Simulation summary

* Na2Ba4(O2)5 [C2/m]: DFT-r2SCAN net spin moment 0.00 Bohr magnetons per atom
* K-Fe-Ni compound KFe2Ni [Cmcm]: DFT-r2SCAN net spin moment 0.00 Bohr magnetons per atom